Simulation summary

When an In atom (bonded to 5 O; 3.14 Å from the defect) at an O vacancy holding one H (charge +1; as H on metal; the missing O was bonded to 1 In, 1 Ga and 1 Zn; nearest metals In at 1.8 Å, Zn at 2.5 Å, Ga at 2.6 Å, In at 3.2 Å and Zn at 3.4 Å) in amorphous indium gallium zinc oxide with an atomic ratio of In:Ga:Zn = 1:1:4 is calculated with r²SCAN (remark: such values missed their lab check, which had only other elements; a learned potential made the glass), the ¹¹⁵In C_Q is 246 MHz and the quadrupolar asymmetry is 0.83.

When an In atom (bonded to 5 O; 3.33 Å from the defect) at interstitial H (charge -1; as H on metal; nearest metals Ga at 1.6 Å, Zn at 2.5 Å, Ga at 2.7 Å, In at 2.9 Å and In at 3.3 Å) in amorphous indium gallium zinc oxide with an atomic ratio of In:Ga:Zn = 1:4:1 is calculated with HSE06 on r2SCAN geometries (remark: such values missed their lab check, which had only other elements; a learned potential made the glass; usually not the lowest form at this charge), the ¹¹⁵In C_Q is 221 MHz.

We ran r²SCAN on an In atom (bonded to 5 O at 2.03 to 2.29 Å) in amorphous In-Ga-Zn oxide (In:Ga:Zn = 10:1:1) (defect-free, quenched sample 2) (remark: such values missed their lab check, which had only other elements; a learned potential made the glass) and found that its ¹¹⁵In C_Q is 228 MHz and its quadrupolar asymmetry is 0.86.

We ran LAK on r2SCAN geometries on an In atom (bonded to 5 O; 2.64 Å from the defect) at interstitial H (charge -1; as a hydroxyl; nearest metals Zn at 2.6 Å, In at 2.6 Å, In at 2.7 Å, Ga at 2.8 Å and Ga at 3.1 Å) in amorphous In-Ga-Zn oxide (In:Ga:Zn = 4:2:3) (remark: such values missed their lab check, which had only other elements; a learned potential made the glass; it may ionize in a larger cell; metals trap two of the electrons, and in HSE06 such forms are almost never as stable as charge +1) and found that its ¹¹⁵In C_Q is 193 MHz.

We ran LAK on r2SCAN geometries on an In atom (neighbours O at 2.10, 2.15, 2.19, 2.30, 2.36 and 2.38 Å; nearest metal Zn at 3.07 Å; 2.57 Å from the defect) at interstitial H (charge +1; as a hydroxyl; nearest metals Zn at 2.5 Å, In at 2.6 Å, In at 2.7 Å, In at 3.1 Å and Ga at 3.2 Å) in amorphous indium gallium zinc oxide with an atomic ratio of In:Ga:Zn = 5:1:6 (remark: such values missed their lab check, which had only other elements; a learned potential made the glass) and found that its ¹¹⁵In C_Q is 179 MHz and its quadrupolar asymmetry is 0.70.

We ran LAK on r2SCAN geometries on an In atom (neighbours O at 2.11, 2.13, 2.14, 2.19 and 2.24 Å; H at 1.92 Å; nearest metal In at 3.07 Å; 1.92 Å from the defect) at interstitial H (charge -1; as H on metal; nearest metals In at 1.9 Å, In at 1.9 Å, In at 2.1 Å, In at 3.0 Å and In at 3.2 Å) in amorphous indium zinc oxide with an atomic In:Zn ratio of 5:1 (remark: such values missed their lab check, which had only other elements; a learned potential made the glass; usually not the lowest form at this charge) and found that its ¹¹⁵In C_Q is 125 MHz and its quadrupolar asymmetry is 0.55.

When an In atom (bonded to 6 O; 3.76 Å from the defect) at an O vacancy holding two H (charge 0; as two H on metals; the missing O was bonded to 3 In and 1 Ga; nearest metals In at 2.2 Å, In at 2.2 Å, In at 2.2 Å, Ga at 2.3 Å and In at 3.1 Å) in amorphous In-Ga-Zn oxide (In:Ga:Zn = 4:1:1) is calculated with r²SCAN (remark: such values missed their lab check, which had only other elements; a learned potential made the glass), the ¹¹⁵In C_Q is 203 MHz and the quadrupolar asymmetry is 0.48.

When an In atom (bonded to 5 O; to 6 O without the defect; 3.51 Å from the defect) at an O vacancy holding one H (charge +1; as H on metal; the missing O was bonded to 4 In; nearest metals In at 1.8 Å, In at 2.6 Å, In at 2.6 Å, In at 3.6 Å and In at 3.6 Å) in amorphous form of In2O3 is calculated with r²SCAN (remark: such values missed their lab check, which had only other elements; a learned potential made the glass; includes a lasting rearrangement of the glass), the ¹¹⁵In C_Q is 133 MHz and the quadrupolar asymmetry is 0.70.

When an In atom (bonded to 5 O at 2.07 to 2.23 Å) in amorphous indium gallium oxide with an atomic In:Ga ratio of 3:1 (defect-free, quenched sample 4) is calculated with r²SCAN (remark: such values missed their lab check, which had only other elements; a learned potential made the glass), the ¹¹⁵In C_Q is 133 MHz and the quadrupolar asymmetry is 0.71.

We ran r²SCAN on an In atom (bonded to 5 O; 2.59 Å from the defect) at interstitial H (charge -1; as a hydroxyl; nearest metals Ga at 2.4 Å, Zn at 2.5 Å, In at 2.6 Å, Zn at 2.7 Å and Ga at 3.1 Å) in amorphous indium gallium zinc oxide with an atomic ratio of In:Ga:Zn = 2:1:1 (remark: such values missed their lab check, which had only other elements; a learned potential made the glass; metals trap two of the electrons, and in HSE06 such forms are almost never as stable as charge +1; includes a lasting rearrangement of the glass) and found that its ¹¹⁵In C_Q is -214 MHz and its quadrupolar asymmetry is 0.87.

We ran HSE06 on r2SCAN geometries on an In atom (bonded to 5 O and 1 H; to 6 O without the defect; 2.04 Å from the defect) at an O vacancy holding two H (charge 0; as two H on metals; the missing O was bonded to 2 In, 1 Ga and 1 Zn; nearest metals In at 2.1 Å, In at 2.1 Å, Ga at 2.3 Å, Zn at 2.8 Å and Ga at 3.3 Å) in amorphous indium gallium zinc oxide with an atomic ratio of In:Ga:Zn = 3:1:2 (remark: such values missed their lab check, which had only other elements; a learned potential made the glass; includes a lasting rearrangement of the glass; the sign means little, as η is near 1) and found that its ¹¹⁵In C_Q is 173 MHz.

When an In atom (bonded to 6 O at 2.13 to 2.33 Å) in amorphous InGaZnO4 (cooled at 270 K/ps) (defect-free, quenched sample 7) is calculated with r2SCAN with semicore states (remark: such values missed their lab check, which had only other elements; a learned potential made the glass), the ¹¹⁵In C_Q is -202 MHz.

We ran LAK on r2SCAN geometries on an In atom (bonded to 6 O; 3.02 Å from the defect) at interstitial H (charge -1; as H on metal; nearest metals In at 1.8 Å, In at 2.0 Å, In at 2.9 Å, In at 2.9 Å and In at 3.0 Å) in amorphous indium zinc oxide with an atomic In:Zn ratio of 1:1 (remark: such values missed their lab check, which had only other elements; a learned potential made the glass; usually not the lowest form at this charge) and found that its ¹¹⁵In C_Q is -200 MHz.

When an In atom (bonded to 6 O; 3.63 Å from the defect) at an O vacancy (charge 0; the missing O was bonded to 3 In; nearest metals In at 1.8 Å, In at 2.0 Å, In at 2.0 Å, Ga at 3.2 Å and In at 3.6 Å) in amorphous indium gallium oxide with an atomic In:Ga ratio of 1:1 is calculated with HSE06 on r2SCAN geometries (remark: such values missed their lab check, which had only other elements; a learned potential made the glass), the ¹¹⁵In C_Q is -424 MHz.

When an In atom (with a share of the trapped electrons; neighbours O at 2.10, 2.17 and 2.28 Å; nearest metal Ga at 2.66 Å; 1.72 Å from the defect) at an O vacancy holding one H (charge -1; as H on metal; the missing O was bonded to 1 In, 2 Ga and 1 Zn; nearest metals Ga at 1.3 Å, In at 1.7 Å, Zn at 2.7 Å, Ga at 3.1 Å and Zn at 3.3 Å) in amorphous indium gallium zinc oxide with an atomic ratio of In:Ga:Zn = 2:1:3 is calculated with HSE06 on r2SCAN geometries (remark: such values missed their lab check, which had only other elements; a learned potential made the glass; metals trap two of the electrons, and in HSE06 such forms are almost never as stable as charge +1; the sign means little, as η is near 1), the ¹¹⁵In C_Q is -331 MHz and the quadrupolar asymmetry is 0.93.

We ran r2SCAN with semicore states on an In atom (bonded to 6 O at 2.08 to 2.40 Å) in amorphous indium gallium zinc oxide with an atomic ratio of In:Ga:Zn = 5:1:3 (defect-free, quenched sample 3) (remark: such values missed their lab check, which had only other elements; a learned potential made the glass) and found that its ¹¹⁵In C_Q is -284 MHz.